Calculated properties

formula; case; theory; remark; common logarithm of the desorption rate coefficient k_des in s⁻¹ at 200 °C; common logarithm of the desorption rate coefficient k_des in s⁻¹ at 300 °C; common logarithm of the desorption rate coefficient k_des in s⁻¹ at 400 °C
SiH3I adsorbed on Ni-terminated δ-Ni2Si(100) (axes b < a < c); -; detailed balance with unit sticking on RPBE//rev-vdW-DF2; the same calculation in rev-vdW-DF2 missed its lab check on binding energies; 2.2; 4.7; 6.5
NH3(ads) on TiSi(210) (Si-term., b < c < a); -; detailed balance with unit sticking on RPBE//rev-vdW-DF2; the same calculation in rev-vdW-DF2 missed its lab check on binding energies; 8.1; 9.3; 10.1
cyclo[CH2CH2CH2CH2CH2] on Si-terminated IrSi(011) (axes b < a < c); -; detailed balance with unit sticking on optB88-vdW//rev-vdW-DF2; the same calculation in rev-vdW-DF2 missed its lab check on binding energies; 10.1; 11.1; 11.7
SiI4* on Ni/Si-terminated NiSi(111); -; detailed balance with unit sticking on r²SCAN+rVV10//rev-vdW-DF2; "the same calculation in rev-vdW-DF2 missed its lab check on binding energies; some starts fell apart, so it may be short-lived"; 8.7; 10.0; 11.0
HN(CH3)2 on Si-terminated hexagonal MoSi2(10-11); -; detailed balance with unit sticking on rev-vdW-DF2; this method missed its lab check on binding energies; 4.7; 6.8; 8.3
adsorbed Ta(CH3)3Cl2 on Si-terminated TaSi2(10-12); -; detailed balance with unit sticking on rev-vdW-DF2; this method missed its lab check on binding energies; 9.2; 11.3; 12.8
CO on Ir(211); -; detailed balance with unit sticking on r²SCAN+rVV10//rev-vdW-DF2; the same calculation in rev-vdW-DF2 missed its lab check on binding energies; -12.5; -7.6; -4.2
C2H6* on Al/Co-terminated CoAl(110); -; detailed balance with unit sticking on rev-vdW-DF2; this method missed its lab check on binding energies; 11.9; 12.1; 12.2
AlFI2/γ-TiAl(110) (Al-terminated); -; detailed balance with unit sticking on RPBE//rev-vdW-DF2; "the same calculation in rev-vdW-DF2 missed its lab check on binding energies; some starts fell apart, so it may be short-lived"; 2.2; 4.9; 6.7
Ni(dmap)2 adsorbed on Ni(111); dmap: 1-dimethylamino-2-propoxide; detailed balance with unit sticking on optB88-vdW//rev-vdW-DF2; the same calculation in rev-vdW-DF2 missed its lab check on binding energies; -8.7; -4.0; -0.8
RuF4 adsorbed on Ru(0001); -; detailed balance with unit sticking on r²SCAN+rVV10//rev-vdW-DF2; "the same calculation in rev-vdW-DF2 missed its lab check on binding energies; some starts fell apart, so it may be short-lived"; -26.6; -18.8; -13.4
AlCl* on Al/Rh-terminated RhAl(110); -; detailed balance with unit sticking on rev-vdW-DF2; this method missed its lab check on binding energies; -15.7; -10.2; -6.4
Rh(MeCp)(chd) adsorbed on Rh(111); chd: 1,3-cyclohexadiene; detailed balance with unit sticking on r²SCAN+rVV10//rev-vdW-DF2; "the same calculation in rev-vdW-DF2 missed its lab check on binding energies; the slab's lower magnetic state isn't used"; -1.1; 2.1; 4.3
adsorbed AlH2I on Al-terminated Al3Ta(110); -; detailed balance with unit sticking on r²SCAN+rVV10//rev-vdW-DF2; the same calculation in rev-vdW-DF2 missed its lab check on binding energies; -8.6; -4.1; -0.9
AlF adsorbed on Mo(110); -; detailed balance with unit sticking on optB88-vdW//rev-vdW-DF2; the same calculation in rev-vdW-DF2 missed its lab check on binding energies; -10.3; -5.8; -2.7
cyclo[CH2CH2CH2CH2CH2CH2CH2CH2] adsorbed on Si-terminated PtSi(011) (axes b < a < c); -; detailed balance with unit sticking on optB88-vdW//rev-vdW-DF2; the same calculation in rev-vdW-DF2 missed its lab check on binding energies; 9.1; 10.3; 11.1
CH3CH(CH3)CH(CH3)CH3 adsorbed on Ru/Si-terminated CsCl-type RuSi(110); -; detailed balance with unit sticking on rev-vdW-DF2; this method missed its lab check on binding energies; 10.3; 11.3; 12.0
adsorbed cyclopentadiene (C5H6) on Cu(111); -; detailed balance with unit sticking on optB88-vdW//rev-vdW-DF2; the same calculation in rev-vdW-DF2 missed its lab check on binding energies; 10.9; 11.8; 12.5
adsorbed MoCl3 on Si-terminated Mo5Si3(110); -; detailed balance with unit sticking on r²SCAN+rVV10//rev-vdW-DF2; the same calculation in rev-vdW-DF2 missed its lab check on binding energies; -31.4; -22.7; -16.6
AlCpI2 adsorbed on Al/Ir-terminated IrAl(110); -; detailed balance with unit sticking on rev-vdW-DF2; "this method missed its lab check on binding energies; some starts fell apart, so it may be short-lived"; -18.7; -12.0; -7.3
adsorbed AlH2F on Al-terminated Al3Ti(110); -; detailed balance with unit sticking on optB88-vdW//rev-vdW-DF2; the same calculation in rev-vdW-DF2 missed its lab check on binding energies; -1.4; 1.8; 4.0
O3 adsorbed on Pt(111); -; detailed balance with unit sticking on optB88-vdW//rev-vdW-DF2; the same calculation in rev-vdW-DF2 missed its lab check on binding energies; -3.4; 0.1; 2.5
adsorbed Al(CH3CH(CH2)CH3)3 on the aluminum-terminated (100) surface of RuAl; -; detailed balance with unit sticking on optB88-vdW//rev-vdW-DF2; the same calculation in rev-vdW-DF2 missed its lab check on binding energies; 2.4; 5.4; 7.4
HBr adsorbed on Si-terminated ZrSi2(021) (axes c < a < b); -; detailed balance with unit sticking on r²SCAN+rVV10//rev-vdW-DF2; "the same calculation in rev-vdW-DF2 missed its lab check on binding energies; some starts fell apart, so it may be short-lived"; 11.8; 12.3; 12.6
atomic Cl adsorbed on Hf/N-terminated HfN(100); -; detailed balance with unit sticking on r²SCAN+rVV10//rev-vdW-DF2; "the same calculation in rev-vdW-DF2 missed its lab check on binding energies; the program warned about an electronic state"; -39.6; -30.3; -23.7
adsorbed CH3F on Si-terminated NiSi2(111); -; detailed balance with unit sticking on r²SCAN+rVV10//rev-vdW-DF2; the same calculation in rev-vdW-DF2 missed its lab check on binding energies; 12.3; 12.5; 12.5
SiH2F2 on W(110); -; detailed balance with unit sticking on RPBE//rev-vdW-DF2; the same calculation in rev-vdW-DF2 missed its lab check on binding energies; -1.0; 2.0; 4.2
HI* on Co/Si-terminated CoSi2(110); -; detailed balance with unit sticking on r²SCAN+rVV10//rev-vdW-DF2; "the same calculation in rev-vdW-DF2 missed its lab check on binding energies; some starts fell apart, so it may be short-lived"; 9.0; 9.9; 10.5
O2* on Al/Sc-terminated Al3Sc(111); -; detailed balance with unit sticking on optB88-vdW//rev-vdW-DF2; "the same calculation in rev-vdW-DF2 missed its lab check on binding energies; some starts fell apart, so it may be short-lived"; -24.2; -17.2; -12.3
Al(C2H5)2(EtCp) adsorbed on Al/Ni-terminated NiAl(110); -; detailed balance with unit sticking on optB88-vdW//rev-vdW-DF2; "the same calculation in rev-vdW-DF2 missed its lab check on binding energies; a bond is so stretched that an adsorbate may be little more than its pieces; some starts fell apart, so it may be short-lived"; 5.2; 7.6; 9.3
SiBrCl3 adsorbed on Si-terminated HfSi(210) (axes b < c < a); -; detailed balance with unit sticking on rev-vdW-DF2; this method missed its lab check on binding energies; 9.2; 10.4; 11.2
SiF2 on the Si-terminated C49-TiSi2(021) surface (a < c < b); -; detailed balance with unit sticking on rev-vdW-DF2; this method missed its lab check on binding energies; -2.5; 0.8; 3.1